DFT results

We ran r2SCAN on the (30-31) face of intermetallic Y$_{3}$Ni$_{2}$RuAl$_{3}$ (P-62m) (spin-paired calculation) and found that its surface energy is 1.5 J/m2. When the (1 1 0) face of intermetallic LuRu$_{2}$Ga (Fm-3m) is calculated with r2SCAN, the surface energy is 1.6 J/m2. We ran r2SCAN on the (10-10) face of tantalum nickel boride TaNiB (P-62m) (spin-paired calculation) and found that its surface energy is 3.4 J/m2. We ran r2SCAN on the (21-30) surface of Ta3Re3Co2B (P-62m) and found that its surface energy is 3.1 J/m2. When the (0 0 1) face of intermetallic PdInSn (Fmmm) is calculated with r2SCAN, the surface energy is 0.7 J/m2. When the (1 0 1) face of L10 CoNi (P4/mmm) is calculated with r2SCAN, the surface energy is 2.3 J/m2. When the (3 1 1) face of SrLaScSiO$_{6}$ (F-43m) is calculated with r2SCAN, the surface energy is 1.4 J/m2. We ran PBEsol on the (1 5 1) face of chromium boride Cr$_{5}$B$_{6}$ (Cmmm) (spin-paired calculation) and found that its surface energy is 3.1 J/m2. When the (1 0 0) face of PbHg$_{4}$Zn$_{4}$Sn$_{3}$O$_{16}$ (P2) is calculated with r2SCAN, the surface energy is 1.1 J/m2. When the (1 1 1) face of hafnium nickel beryllium silicide HfNi$_{4}$Be$_{2}$Si$_{2}$ (P4/mmm) (spin-paired calculation) is calculated with r2SCAN, the surface energy is 2.2 J/m2. When the (10-10) face of WC-type ZrTe is calculated with r2SCAN, the surface energy is 1.3 J/m2. We ran r2SCAN on the (1 1 2) face of titanium rhodium arsenide TiRhAs (Pnma) and found that its surface energy is 1.6 J/m2. When the (21-31) face of intermetallic Y$_{3}$Ni$_{2}$IrAl$_{3}$ (P-62m) (spin-paired calculation) is calculated with r2SCAN, the surface energy is 1.5 J/m2. When the (0 0 1) face of intermetallic ErHf$_{2}$Os$_{3}$ (P4/mmm) is calculated with r2SCAN, the surface energy is 2.4 J/m2. When the (1 1 1) face of intermetallic ErZrIr$_{6}$ (P4/mmm) is calculated with r2SCAN, the surface energy is 2.5 J/m2. We ran r2SCAN on the (10-12) surface of TaNbN2 (P-6m2) and found that its surface energy is 3.2 J/m2.